TaMoW3 (I4mm) by rMS-RPBEl => density of states within about 0.2 eV of the Fermi level 0.329 states/eV per atom
Zr4P2Se3S (Pm), uniaxially strained by -0.75% along [100] by DFT (r2SCAN) (remark: doubtful) => density of states within about 0.2 eV of the Fermi level 0.337 states/eV per atom
W2TiSi2C5 (R3m), +3% uniaxial strain along [0001] by r2SCAN+rVV10 => density of states within about 0.2 eV of the Fermi level 0.327 states/eV per atom, energy relative to the unstrained cell 11.52 meV/atom, uniaxial stress, positive in tension 10.54 GPa
YSc2Ni3 (P4/mmm), on the lattice of YSc2Pd3 by rev-vdW-DF2 => density of states within about 0.2 eV of the Fermi level 0.764 states/eV per atom
Au2ZnSnSeTe3 (Cm) by SCAN => density of states within about 0.2 eV of the Fermi level 0.162 states/eV per atom
CaMgZn2Al (I-4m2) by DFT (r2SCAN) => density of states within about 0.2 eV of the Fermi level 0.461 states/eV per atom, Drude plasma energy (mean over directions) 6.237 eV, Drude plasma energy (in the basal plane) 6.044 eV, Drude plasma energy (along c) 6.605 eV, resistivity times mean free path, ρλ (mean over directions) 10.93 10⁻¹⁶ Ω m², resistivity times mean free path, ρλ (in the basal plane) 10.95 10⁻¹⁶ Ω m²
Y2AgSi (Amm2) by SCAN => density of states within about 0.2 eV of the Fermi level 0.598 states/eV per atom, mean Fermi velocity 2.911 10⁵ m/s
Sn2Cu (C2/c) by DFT-PBEsol => density of states within about 0.2 eV of the Fermi level 0.426 states/eV per atom, Drude plasma energy (mean over directions) 7.256 eV, resistivity times mean free path, ρλ (mean over directions) 10.20 10⁻¹⁶ Ω m²
Ta2Se (P4/nmm), uniaxially strained by +0.8% along [100] by HSE06+D3(BJ) => density of states within about 0.2 eV of the Fermi level 0.398 states/eV per atom, energy relative to the unstrained cell 0.734 meV/atom, uniaxial stress, positive in tension 1.677 GPa
YCu6Sb (P4/mmm) by HISS => density of states within about 0.2 eV of the Fermi level 0.326 states/eV per atom
SrSi (R-3m) by hybrid DFT (HSE06) => density of states within about 0.2 eV of the Fermi level 0.456 states/eV per atom, mean Fermi velocity 5.118 10⁵ m/s
Fe5Ni (P4/mmm), uniaxially strained by -1.5% along [001] by SCAN+rVV10 (remark: not the ground state) => density of states within about 0.2 eV of the Fermi level 0.725 states/eV per atom, spin polarisation near the Fermi level -62.66 %, largest spin moment on one atom 2.808 μB
Y2NiZn (Amm2) by MS-B86bl => density of states within about 0.2 eV of the Fermi level 0.890 states/eV per atom, mean Fermi velocity 2.826 10⁵ m/s
TaNi3 (P63/mmc) by DFT (LDA) => density of states within about 0.2 eV of the Fermi level 0.513 states/eV per atom
Cd5SSe2Te2 (R3m) by TASK => density of states within about 0.2 eV of the Fermi level 0.114 states/eV per atom
Ti2In (Cmcm), under biaxial strain of -2.25% in the (001) plane by DFT (LDA) => density of states within about 0.2 eV of the Fermi level 1.026 states/eV per atom
TiW2 (Fd-3m) by HISS => density of states within about 0.2 eV of the Fermi level 0.266 states/eV per atom
1T-PtSe2 (P-3m1), +1.5% uniaxial strain along [11-20], other dimensions held by rVV10 => density of states within about 0.2 eV of the Fermi level 0.270 states/eV per atom, mean Fermi velocity 3.893 10⁵ m/s, energy relative to the unstrained cell 2.382 meV/atom, uniaxial stress, positive in tension 2.323 GPa
RePt2 (Cmcm) by r2SCAN+SOC => density of states within about 0.2 eV of the Fermi level 0.655 states/eV per atom
In3Te4 (R-3m), +1.5% uniaxial strain along [1-100], other dimensions held by rVV10 => density of states within about 0.2 eV of the Fermi level 0.283 states/eV per atom, energy relative to the unstrained cell 1.429 meV/atom, uniaxial stress, positive in tension 0.921 GPa
Hf2InC MAX phase, under 16 GPa by MS0 => density of states within about 0.2 eV of the Fermi level 0.228 states/eV per atom
Hf4RuCo (I422) by r2SCAN+rVV10 => density of states within about 0.2 eV of the Fermi level 0.804 states/eV per atom
Ca2RhAl3 (R-3m) by rev-vdW-DF2 => density of states within about 0.2 eV of the Fermi level 0.499 states/eV per atom
ordered Ta0.5Nb1.5Au (Amm2) by DFT (LDA) => density of states within about 0.2 eV of the Fermi level 0.652 states/eV per atom